Within LDA on r2SCAN+rVV10 geometries, an unsupported 6-cation-layer Hf<sub>0.5</sub>Zr<sub>0.5</sub>O<sub>2</sub> (101) slab cleaved from the tetragonal P42/nmc phase (indexed on a 3.6 × 3.6 × 5.2 Å cell, Hf and Zr in alternate planes, bare, doped with 1 Be for Hf and 1 O vacancy per 45 Å² cell, dopants in the outermost cation layer) (remark: the same calculation in r2SCAN+rVV10 missed its lab check; the doped film is only metastable; the doped film is only metastable with the dopants in the middle; includes a rearrangement of a face with the dopants in the middle) is found to have a segregation energy from the film's middle (negative if favorable) of -1.536 eV per Be.

a free-standing rock-salt (Fm-3m) MgO(100) slab with 7 cation layers (3×3 cell, bare, doped with 1 Be for Mg per 79 Å² cell, dopants in the outermost cation layer) was studied in one-shot HSE06 on r2SCAN+rVV10 orbitals and geometries (remark: the same calculation in r2SCAN+rVV10 missed its lab check), where its segregation energy from the film's middle (negative if favorable) equals -0.221 eV per Be.

a free-standing (100) film of 6 cation layers cut from polar orthorhombic (Pca21) ZrO2 (polar axis c, 1×2 cell, bare, doped with 1 Be for Zr and 1 O vacancy per 51 Å² cell, dopants in the outermost cation layer) was studied in LDA on r2SCAN+rVV10 geometries (remark: the same calculation in r2SCAN+rVV10 missed its lab check; the doped film is only metastable with the dopants in the middle; includes a rearrangement of a face with the dopants in the middle), where its segregation energy from the film's middle (negative if favorable) equals -2.030 eV per Be.